| compound | system | functional | remark | harmonic wavenumber of the band's lowest mode [cm-1] | harmonic wavenumber of the band's highest mode [cm-1] | harmonic wavenumber (as seen by a field normal to the surface) [cm-1] | harmonic wavenumber (as seen by a field parallel to the surface) [cm-1] |
|---|---|---|---|---|---|---|---|
| α-cristobalite SiO2(101) with 4.9 single silanols per nm² | band of the bend of OH bonded to Si (4 modes per cell) at the reacting site after the step O-H* + SiMe3Cl → O-SiMe2Cl* + CH4, 1.6 nm² cell | r²SCAN+rVV10 | such values missed their lab check in r2SCAN+rVV10; the product may have lower forms | 861 | 917 | 898 | 883 |